{"compound": "CuCe2SbS5", "space_group": "#46", "method": "r2SCAN", "magnitude of the Ce spin magnetic moment with spin-orbit coupling [μB]": 0.98}
{"compound": "AgNa5Ge2S7", "space_group": "#15", "method": "r2SCAN", "bulk modulus B_0 [GPa]": 30}
{"compound": "Li2Si3O7", "space_group": "#57", "method": "r²SCAN shifted to the HSE06 gap", "threshold energy for direct absorption of 1 per micrometer [eV]": 7.61, "calculated energy difference ΔE (absorption onset minus band gap) [eV]": 0.42, "threshold energy for direct absorption of 10 per micrometer [eV]": 9.00, "α at 589 nm (direct transitions only) [per μm]": 0.00, "limiting efficiency of a 0.5-micrometre-thick solar cell based on the direct absorption spectrum [%]": 0.0}
{"compound": "ScTaRu intermetallic", "space_group": "#63", "method": "r2SCAN", "mean Bader effective charge Q_B of Sc [e]": 1.49, "mean Bader effective charge Q_B of Ta [e]": 0.20, "mean Bader effective charge Q_B of Ru [e]": -1.69}
{"compound": "calcium europium telluride (CaEuTe2)", "space_group": "#166", "method": "r²SCAN+rVV10", "DOS at the Fermi level [per eV per atom]": 0.11}
{"compound": "KMg2(HPO4)(PO4)·15H2O", "space_group": "#1", "method": "r²SCAN+rVV10", "mean Bader effective charge Q_B of K [e]": 0.89, "mean Bader effective charge Q_B of Mg [e]": 1.78, "mean Bader effective charge Q_B of H [e]": 0.64, "mean Bader effective charge Q_B of P [e]": 3.86, "mean Bader effective charge Q_B of O [e]": -1.39}
{"compound": "calcium magnesium iridium oxide (Ca2MgIrO6)", "space_group": "#14", "method": "r2SCAN", "band gap pressure coefficient [meV/GPa]": -9.3, "calculated change in band gap per unit volumetric strain [eV]": 1.37, "calculated V(∂E_g^dir/∂V) [eV]": 1.37, "logarithmic derivative of the magnetic moment with respect to volume": 0.17, "inverse volume compressibility [GPa]": 148}
{"compound": "Sr2Cu6ZnAl", "space_group": "C2/m", "method": "r2SCAN", "imaginary part of the interband dielectric function at 3 eV": 5.9, "imaginary part of the interband dielectric function at 5 eV": 4.0}
{"compound": "Nb6RuIr", "space_group": "Pm-3", "system": "193Ir Mössbauer spectrum", "method": "r2SCAN", "isomeric shift of iridium referred to Ir metal [mm/s]": 1.71, "quadrupolar splitting for Ir [mm/s]": 0.00}
{"compound": "LaRu2P2", "space_group": "I4/mmm", "method": "r2SCAN", "ρλ figure of merit along the worst transport axis [×10⁻¹⁶ Ω m²]": 18.2}
{"compound": "Ce3Sb2N2", "space_group": "#12", "method": "r²SCAN shifted to the HSE06 gap", "calculated energy difference ΔE (absorption onset minus band gap) [eV]": 0.31, "threshold energy for direct absorption of 10 per micrometer [eV]": 0.77, "α at 589 nm (direct transitions only) [per μm]": 56, "limiting efficiency of a 0.5-micrometre-thick solar cell based on the direct absorption spectrum [%]": 5.0}
{"compound": "RbTlCr2O8", "space_group": "P-3", "method": "r2SCAN", "m_e* [mₑ]": 2.60}
{"compound": "double perovskite NbYbSr2O6", "method": "r2SCAN", "max. atomic-sphere spin moment m_s [μB]": 0.94, "energy of the most stable non-altermagnetic spin configuration with respect to the most stable altermagnetic one [meV per magnetic atom]": -0.7}
{"compound": "Ga2GeTe4", "space_group": "I-42m", "method": "r²SCAN+rVV10", "colour parameter L*": 66, "CIELAB a*": 1, "b* coordinate in CIELAB colour space": -5, "C* value in CIELAB color space": 5}
{"compound": "barium platinum arsenide (Ba8PtAs2)", "space_group": "#12", "method": "r2SCAN", "Drude plasma frequency [eV]": 1.30, "Fermi-surface rms average of v_F [×10⁵ m/s]": 2.07, "electrical resistivity times electron MFP [×10⁻¹⁶ Ω m²]": 65.2, "ω_p,min [eV]": 1.00, "Drude plasma energy (maximum over directions) [eV]": 1.56, "resistivity scaling figure of merit ρλ for the best axis [×10⁻¹⁶ Ω m²]": 48.5}
{"compound": "CrS6F2", "space_group": "#12", "method": "r²SCAN+rVV10", "mean Bader effective charge Q_B of Cr [e]": 1.56, "mean Bader effective charge Q_B of S [e]": 0.00, "mean Bader effective charge Q_B of F [e]": -0.78}
{"compound": "ordered Ba0.5Ca0.5Pt2", "space_group": "#216", "method": "r2SCAN", "volume-normalized absorption cross section of a small nanosphere in water (400–700 nm) [μm²/μm³]": 20, "volume-normalized absorption cross section of a small nanosphere in water (700–1350 nm) [μm²/μm³]": 4.9}
{"compound": "Zr6CoPd2", "space_group": "P-62m", "method": "r2SCAN", "elastic stiffness C11 [GPa]": 159, "elastic stiffness C12 [GPa]": 114, "elastic stiffness C13 [GPa]": 93.1, "elastic stiffness C33 [GPa]": 170, "elastic stiffness C44 [GPa]": 33.7}
{"compound": "monoclinic AgSCN", "method": "r2SCAN", "elastic stiffness C46 [GPa]": 7.5}
{"compound": "Ti5NbSn2 intermetallic", "space_group": "#139", "method": "r2SCAN", "colour parameter L*": 78, "CIELAB a*": 1, "b* coordinate in CIELAB colour space": 3, "C* value in CIELAB color space": 3}
{"compound": "NaH3Se2O6", "space_group": "#14", "method": "r2SCAN", "elastic stiffness C44 [GPa]": 22.7, "elastic stiffness C55 [GPa]": 14.9, "elastic stiffness C66 [GPa]": 14.3, "elastic stiffness C15 [GPa]": -2.6, "elastic stiffness C25 [GPa]": -4.0, "elastic stiffness C35 [GPa]": -2.0}
{"compound": "AgZrVO5", "space_group": "C2/c", "method": "r²SCAN + SOC", "spin-orbit-induced spin splitting in the valence band [meV]": 0.00, "valence-band linear Rashba/Dresselhaus spin-splitting coefficient [eV Å]": 0.00, "magnitude of the conduction-band spin splitting [meV]": 0.00, "spin-splitting parameter α of the conduction band [eV Å]": 0.00}
{"compound": "Ba2Ca6Mg intermetallic", "space_group": "#12", "method": "r2SCAN", "average atomic basin volume of barium from Bader analysis [Å³]": 41.3, "average atomic basin volume of calcium from Bader analysis [Å³]": 44.2, "average atomic basin volume of magnesium from Bader analysis [Å³]": 57.8}
{"compound": "silver copper gallium selenide (AgCuGa2Se4)", "space_group": "#82", "method": "r2SCAN", "calculated energy band gap [eV]": 0.58}
{"compound": "sodium lithium titanium fluoride (Na3Li3Ti2F12)", "space_group": "#2", "method": "r²SCAN+U", "magnetic moment [μB per atom]": 0.10}
{"compound": "Mg2Zr2Ti intermetallic", "space_group": "#139", "method": "r2SCAN", "atomic volume [Å³ per atom]": 21.8}
{"compound": "strontium gadolinium cobalt oxide (SrGdCoO4)", "space_group": "#107", "method": "r²SCAN+U", "mean Bader effective charge Q_B of Sr [e]": 1.58, "mean Bader effective charge Q_B of Gd [e]": 2.13, "mean Bader effective charge Q_B of Co [e]": 1.52, "mean Bader effective charge Q_B of O [e]": -1.31}
{"compound": "HfNi2Al5 intermetallic", "space_group": "#139", "method": "r2SCAN", "Hf 5d orbital occupancy per atom": 3.6, "band center ε_5d − E_F of occupied Hf states [eV]": -2.43, "Ni 3d orbital occupancy per atom": 9.0, "band center ε_3d − E_F of occupied Ni states [eV]": -2.45, "Al 3p orbital occupancy per atom": 2.2, "band center ε_3p − E_F of occupied Al states [eV]": -4.09}
{"compound": "YSc2Ag4Si4", "space_group": "Immm", "method": "r2SCAN", "Y 4d orbital occupancy per atom": 2.2, "band center ε_4d − E_F of occupied Y states [eV]": -2.47, "Sc 3d orbital occupancy per atom": 1.9, "band center ε_3d − E_F of occupied Sc states [eV]": -2.15, "Ag 4d orbital occupancy per atom": 9.7, "band center ε_4d − E_F of occupied Ag states [eV]": -5.84}
{"compound": "calcium plutonium titanium nitride (Ca2PuTiN4)", "space_group": "#10", "method": "r2SCAN", "saturation magnetisation μ_0M_s [T]": 0.44, "degree of spin polarisation at the Fermi energy [%]": 84}
{"compound": "chalcopyrite GaLiTe2", "method": "r²SCAN+rVV10", "mean Bader effective charge Q_B of Li [e]": 0.87, "mean Bader effective charge Q_B of Ga [e]": 0.74, "mean Bader effective charge Q_B of Te [e]": -0.80}
{"compound": "CaAuZnAl2 intermetallic", "space_group": "#107", "method": "r2SCAN", "mean Bader effective charge Q_B of Ca [e]": 1.42, "mean Bader effective charge Q_B of Au [e]": -2.50, "mean Bader effective charge Q_B of Zn [e]": -1.31, "mean Bader effective charge Q_B of Al [e]": 1.19}